compound & symmetry & system & method & transition temperature Ttr for the first symmetry change of the mean structure (uMLIP molecular dynamics) [K] \\
\hline
NaPt3Si2 & Imm2 & temperature: 1200 & PET-MAD, by heating in classical dynamics & 338 \\